Simulation summary

Crystal & Symmetry & System & Functional & Remark & Result \\
\hline
a-GaZnO (Ga:Zn = 5:1) & - & Ga atom (bonded to 4 O; 3.44 Å from the defect) at interstitial H (charge +1; as a hydroxyl; nearest metals Ga at 2.3 Å, Ga at 2.4 Å, Ga at 2.5 Å, Ga at 2.5 Å and Ga at 3.1 Å) & LAK on r²SCAN geometries & such values missed their lab check; a learned potential made the glass & ⁷¹Ga quadrupolar coupling constant C_Q -14.9 MHz \\
gas-phase oxidative addition Pt(CH3)2(cod) + SiH4 → PtH(SiH3)(CH3)2(cod) & - & cod: 1,5-cyclooctadiene & transition-state theory with Eckart tunneling on ωB97M-V//ωB97X-D3(BJ) & this method missed its lab check on rates; may be far slower at low pressure & log10 of the high-pressure-limit rate constant (cm³ molecule⁻¹ s⁻¹) at 100 °C -22.9; log10 of the high-pressure-limit rate constant (cm³ molecule⁻¹ s⁻¹) at 200 °C -21.0; log10 of the high-pressure-limit rate constant (cm³ molecule⁻¹ s⁻¹) at 300 °C -19.7; log10 of the high-pressure-limit rate constant (cm³ molecule⁻¹ s⁻¹) at 400 °C -18.8 \\
a-GaZnO (Ga:Zn = 1:2) & - & O atom (neighbours Ga at 1.87 Å (which has 3 O), Zn at 1.94 Å (5 O), Zn at 2.02 Å (4 O), Zn at 2.32 Å (4 O); 2.11 Å from the defect) at an O vacancy holding one H (charge 0; as H on metal; the missing O was bonded to 1 Ga and 2 Zn; nearest metals Zn at 1.4 Å, Zn at 2.0 Å, Ga at 2.6 Å, Ga at 3.2 Å and Zn at 3.5 Å) & DFT-r2SCAN & a learned potential made the glass; this form is never the stable one in HSE06 & l = 0 component of the spin population in the atom's PAW augmentation sphere 0.003 electrons; p-projected spin density integrated over the atomic PAW sphere 0.065 electrons \\
h-BN & - & C on the B site, at the measured lattice, charge 0, spin 1/2, about C3v symmetry, nucleus: B with 3 N at 1.44 to 1.45 Å, 2.49 Å from the atom with the most spin, mean of 6 alike & DD-PBE0 on HSE06 geometries & - & ¹¹B isotropic HFCC 1.66 MHz; axial part b of the boron-11 hyperfine tensor (where A∥ = a + 2b) 1.70 MHz; e²qQ/h for ¹¹B 3.49 MHz; Voronoi atomic spin population ρ 0.032 electrons \\
gas-phase reaction CH2CHNH2 → CH2CNH + H2 & - & - & optB88-vdW//PBE0-D3(BJ) & not checked against measurements & heat of reaction, ΔH, at 298 K 109.4 kJ/mol \\
surface reaction Sc(CH$_{3}$CH(CH$_{2}$)CH$_{3}$)Cl$_{2}$(ads) + H(ads) → ScCl$_{2}$(ads) + CH$_{3}$CH(CH$_{3}$)CH$_{3}$(ads) on Al/Sc-terminated Al$_{3}$Sc(111) & - & - & r²SCAN+rVV10//rev-vdW-DF2 & the same calculation in rev-vdW-DF2 missed its lab check; the saddle is only one stage's, and another may be higher; DFT didn't follow the whole path & activation barrier with respect to the separately adsorbed reactants 0.82 eV \\
a shorted capacitor of polar (Pca21) Hf0.5Zr0.5O2 (111) between Ir(111) electrodes & - & 8 cation planes thick, ordered alloy, fcc Ir strained to fit the film, abrupt single-domain model, polarization counted from cubic fluorite, at the interface that the polarization points toward & r²SCAN+rVV10 & not checked against measurements & number of contacts per unit area between film Hf and electrode Ir atoms 13.3 per nm²; shortest contact distance between film Hf and electrode Ir atoms 2.95 Å; average contact length d$_{avg}$ from hafnium in the film to iridium in the electrode 3.28 Å \\
H/Ge(001)-(2×1) & - & reaction GeH2(g) + H* → GeH3* (insertion in a surface bond) at a surface Ge atom, 2.56 nm² supercell & r²SCAN+rVV10 & not checked against measurements & E$_{ads}$ before reaction (negative = bound) -1.07 eV; reaction energy from separated reactants to product -2.41 eV \\
dissociative electron capture by gaseous RhI(CO)$_{2}$ to give Rh(CO)$_{2}$ + I⁻ & - & - & PBE0-D3(BJ)//ωB97X-D3(BJ) & not checked against measurements & thermochemical onset at 0 K -0.30 eV \\
step Ti(CH$_{3}$)* + H* → Ti* + CH$_{4}$* on the N/Ti-terminated TiN(100) surface & - & - & harmonic transition-state theory on RPBE//rev-vdW-DF2 & the saddle is only one stage's, and another may be higher; DFT didn't follow the whole path & log10 of the reverse rate constant in s⁻¹ at 300 °C, per site at unit coverages 10.6 \\
Al-site vacancy defect within a 180° ferroelectric domain wall lying in the (10$\bar{1}$0) plane of wurtzite AlN & - & inversion domain boundary of zigzag IDB* type, charge state -3, wall area per defect 93 Å², wall advancing as a flat plane & HSE06 on r²SCAN+rVV10 geometries & not checked against measurements; uncorrected for its images' field, which can attract the wall & energy barrier for the DW to step through the point defect, easy direction of motion 1.576 eV; energy barrier for the domain wall to step through the defect in the harder direction 2.567 eV; overall energy barrier for the domain wall to pass the defect, easier direction 3.764 eV; maximum cumulative energy rise as the domain wall passes the defect, harder direction 3.921 eV \\
(101) surface of α-cristobalite SiO$_{2}$ with a single-silanol density of 4.9 nm⁻² & - & etch step (*O)2Si(OH)2 + HCOOH(g) → (*O)Si(OCHO)(OH)2 + *OH (HCOOH breaking the Si-O back bond; once the site has reacted with 1 H2O), cell area 1.63 nm² & r²SCAN+rVV10 & not checked against measurements & adsorption energy E$_{ads}$ before reaction (negative = exothermic) -0.89 eV; product energy relative to the separated reactants -0.03 eV; reaction energy at the most favourable site found (product relative to separated reactants) -0.35 eV \\
added Na atom in a-Ti$_{37}$Al$_{27}$C$_{36}$ & - & largest-void insertion with ionic relaxation, mean of the per-site values & RPBE on r²SCAN geometries & not checked against measurements; a learned potential made the glass; the glass settled further at some sites & solution energy referenced to bulk Na 1.94 eV \\
gaseous ZrHF2 & - & name: difluorohydridozirconium & ωB97M-V without VV10//ωB97X-D3(BJ) & not checked against measurements & static isotropic electronic polarizability α$_{iso}$ 7.59 Å³ \\
gas-phase oxidative addition of CH$_{3}$OH to Co(CO)$_{2}$(NO) to form CoH(CH$_{3}$O)(CO)$_{2}$(NO) & - & - & ωB97X-D3(BJ) & - & R_O–H (reacting bond in reactant 2) 0.96 Å; O-H Mayer BO (reacting bond, reactant 2) 0.98; Hirshfeld charge on O in the second reactant -0.26 e \\
C & Fd-3m & Si on C's site, neutral, 1e20 defects/cm³ & HSE06 (partly with r²SCAN force constants) + T-matrix and Boltzmann transport & the same calculation in r2SCAN missed its lab check & phonon thermal conductivity at 300 K with the defect's mass mismatch but unchanged force constants 1200 W/(m K); lattice thermal conductivity κ$_{L}$ at 300 K including only the force-constant perturbation of the defect 1390 W/(m K) \\
loss of one H atom from adsorbed CH$_{2}$CHCH to the Ru(0001) surface, leaving CH$_{2}$CHC* and H* & - & - & RPBE//rev-vdW-DF2 & - & activation energy from the adsorbed reactant 0.23 eV \\
amorphous In-Ga-Zn-O (In:Ga:Zn = 10:1:1) & - & In atom (bonded to 5 O at 2.08 to 2.32 Å), undefected host, quenched structure no. 1 & r²SCAN with semicore states & such values missed their lab check, which had only other elements; a learned potential made the glass & ¹¹⁵In C_Q -171 MHz \\
β-Si$_{3}$N$_{4}$(0001) with 6.0 OH/nm² and 6.0 NH/nm² & - & reaction O-H* + Hf(MeCp)2Me(OMe) → O-Hf(MeCp)2(OMe)* + CH4 (Hf(MeCp)2Me(OMe) = methoxo(methyl)bis(methylcyclopentadienyl)hafnium), 1.50 nm² supercell, gas pressure 10 Pa & transition-state theory on r²SCAN+rVV10 & this method missed its lab check on sticking probabilities; a lower path may exist; the slab has a lower form; with estimated vibrations & Arrhenius activation energy of the reaction from the adsorbed state at 250 °C 0.82 eV; log10 of the first-order pre-exponential factor for reaction of the adsorbed species in s⁻¹ at 250 °C 14.2; log10 of the forward rate constant from the adsorbed state (s⁻¹) at 250 °C 6.3; log10 of the reverse rate constant in s⁻¹ at 250 °C -9.3; lg of the reactive collision probability at the surface at 250 °C -3.7 \\
4H-SiC & P6$_{3}$mc & Er on the C site, 4H structure, Er displaced from the quasi-cubic C site on relaxation, defect charge +2, 1 unpaired spin, no electron-phonon scattering, defect density 1e20 cm^-3, orientationally averaged & r²SCAN + T-matrix and Boltzmann transport & this method missed its lab check on dopants that give free carriers; the defect's scattering is probably a little low; leaves out scattering by the defect's spin or reorientation & 200 K lattice thermal conductivity 118 W/(m K); 400 K lattice thermal conductivity 71.5 W/(m K); 600 K lattice thermal conductivity 55.9 W/(m K) \\
one S atom filling a single Co vacancy 0.7 Å beneath the Si-terminated (111) facet of CoSi$_{2}$ & - & S moves off-site on relaxation & rev-vdW-DF2 & this method missed its lab check on pure metals; the thin clean slab is slightly more stable with its upper planes slid & S-for-Co replacement energy (reservoirs: gaseous H$_{2}$S minus H$_{2}$, ferromagnetic bulk Co) 0.44 eV; segregation energy E$_{seg}$ with respect to the same type of site at a depth of 3.8 Å (negative if this site is favoured) -1.42 eV \\
MoO(C$_{2}$H$_{4}$)Cl$_{3}$(a) → MoOCl$_{3}$(a) + C$_{2}$H$_{4}$(a) on the molybdenum (110) surface & - & - & RPBE//rev-vdW-DF2 & only an estimate, as no saddle converged & activation energy from the adsorbed reactant 0.99 eV \\
the first intermediate in the aqueous cleavage of the Si-O bond of Si(OH)2-O in the ring Si(OH)2O(SiH2O)4 (a cluster model of SiO2) by HF2⁻ & - & 3 further explicit waters, etchant at 1 mol/L, associative path; at this point: adduct & ωB97M-V/SMD//B3LYP-D4 & - & Wiberg bond index of the Si–O bond to the leaving group 0.54; IAO atomic charge at the Si centre 1.90 e; IAO charge on the leaving O -1.00 e; Si-F WBO (newly formed bond) 0.46 \\
SiI$_{2}$CH$_{3}$* dissociation into CH$_{3}$* + SiI$_{2}$* on the silicon-terminated (210) surface of TiSi (b < c < a setting) & - & - & r²SCAN+rVV10//rev-vdW-DF2 & the same calculation in rev-vdW-DF2 missed its lab check; further bonds break past the saddle & activation energy from the adsorbed reactant 2.04 eV \\
Si dangling bond (backed by two C and one N) with added H near the interface of nitrided SiO2 on 4H-SiC(11-20) & - & 0.7 Å into the 4H-SiC from interface 1 & HISS & one site in one model; a lower structure may be missing; the same calculation in HSE06 missed its lab check & dissociation energy for release of a free H atom, defect charge q = 0 in both initial and final states 4.02 eV; energy required to remove the bound H as a free atom when the Fermi level lies at the 4H-SiC valence band maximum (VBM) 2.38 eV; binding energy with respect to free atomic hydrogen for a mid-gap Fermi level in 4H-SiC (positive means favourable) 4.02 eV; H binding energy E$_{b}$ (free-atom reference, positive if bound, E$_{F}$ at the 4H-SiC CBM) 3.56 eV \\
amorphous Al2O3 with 7.2 OH per nm² & - & reaction [C2H5S]* + MoO2Cl2 → Cl* + [C2H5S]MoO2Cl at a full inhibitor layer of ethanethiol (bound by EtSH + OH* → C2H5S* + H2O; 4.5 per nm²), less one molecule per cell,, 1.11 nm² cell, gas at 10 Pa & transition-state theory on HSE06-D3(BJ)//r²SCAN+rVV10 & not checked against measurements; one patch of a glass that a learned potential made; the slab has a lower form; with estimated vibrations & log10 of the forward rate constant from the adsorbed state (s⁻¹) at 400 °C 7.1 \\
clean C54-TiSi$_{2}$(001) & - & O atom (in O4Ru; bonded to Ru, and to Si and Ti of the surface; one of 4 alike) of reacted RuO4 (split into O3Ru (on Si and Ti) and O (on Si and Ti)), adsorbate coverage of 0.64 per nm² & PBEsol ΔSCF on r²SCAN+rVV10 geometries & its lab check passed, but had no case like this; the thin slab distorts; the surface is metastable, as it has a lower form; other products may be lower & O 1s binding energy (referenced to the Fermi level, calibrated to one measured line) 530.70 eV \\
Al$_{2}$MgO$_{4}$ spinel & - & Ge on the Al site & DFT-r2SCAN & - & QTAIM charge of the Ge atom with the defect in the +1 charge state 2.54 e; QTAIM charge of the Ge atom with the defect in the -1 charge state 1.28 e \\
freestanding (011)-oriented HfO$_{2}$ thin film 8 cation layers thick, cut from the ferroelectric orthorhombic Pca2_1 phase & - & ε$_{biaxial}$ = +3%, 1 OH⁻(ads) on P+ and 1 H⁺(ads) on P− per cell of area 39 Å², polar axis ∥ [001] & PBEsol on r²SCAN+rVV10 geometries & not checked against measurements; rough, as the bare film leaves this phase & ΔE per surface charge pair added by H$_{2}$O uptake, vs. the bare slab (negative if favorable) -0.963 eV \\
amorphous InGaZnO4 & - & In atom (neighbours O at 2.15, 2.16, 2.25, 2.34 and 2.42 Å; H at 1.79 Å; nearest metal Zn at 3.06 Å; 1.79 Å from the defect) at an O vacancy holding one H (charge -1; as H on metal; the missing O was bonded to 1 In, 1 Ga and 1 Zn; nearest metals In at 1.8 Å, Zn at 1.9 Å, Ga at 2.1 Å, In at 2.7 Å and In at 3.5 Å) & HSE06 on r²SCAN geometries & such values missed their lab check, which had only other elements; a learned potential made the glass; it may ionize in a larger cell; metals trap two of the electrons, and in HSE06 such forms are almost never as stable as charge +1 & ¹¹⁵In C_Q -230 MHz; EFG asymmetry parameter η 0.55 \\
solid Zr(C14H14)Cl2 (C14H14 has SMILES c1c[cH-]c(C2CCC2c2ccc[cH-]2)c1) & - & molecular crystal, space group P21/c, Z = 4 in the primitive cell & r²SCAN+rVV10//rev-vdW-DF2 & the same calculation in rev-vdW-DF2 missed its lab check on differences between like compounds & sublimation energy excluding zero-point and thermal contributions 130.9 kJ/mol; sublimation enthalpy at 298 K from the static energy with a −2RT correction 126.0 kJ/mol \\
electron-attachment-induced fragmentation of vapor-phase AlBr$_{2}$I into AlBrI⁻ and neutral Br & - & - & PBE0-D3(BJ)//ωB97X-D3(BJ) & not checked against measurements & thermochemical onset at 0 K 1.59 eV \\